Computed values

NiAs-type IrSn in P6_3/mmc, (11-20) in-plane biaxial strain of +1%
functional: optB88-vdW
remark: without LO-TO splitting
maximum zone-center phonon frequency (no LO-TO splitting): 164 cm^-1